First-principles data

SiO2(101) (α-cristobalite, 4.9 single silanols/nm²), band of the torsion of OH bonded to Hf (one mode per cell) at the reacting site after the step Hf-O-H* + AlMe3 → Hf-O-AlMe2* + CH4 (earlier: HfCl4 binds at O-H and loses Cl as HCl, then H2O replaces the grafted group's Cl with OH, releasing HCl (three times)), A_cell = 1.6 nm² by GGA-PBEsol (remark: not checked against measurements; the product may have lower forms; less sure, as it couples to atoms that were held; rough, from few k-points) => absolute IR intensity A per cell (E ∥ surface, both directions summed) 35 km/mol